First-principles data

We ran PET-MAD-S 1.6 (machine-learned potential) on trigonal cadmium mercury zinc sulfide CdHgZn2S4 (space group No. 156) (+1% biaxial strain in the (0001) plane) and found that its strain energy E_s is 1.472 meV per atom and its average in-plane normal stress (+ tensile, − compressive) is 1.025 GPa. We ran GFN1-xTB (tight binding) on tetragonal Ti4CN (space group No. 119) (-0.5% biaxial strain in the (001) plane) and found that its strain energy E_s is 0.495 meV per atom and its average in-plane normal stress (+ tensile, − compressive) is -1.502 GPa.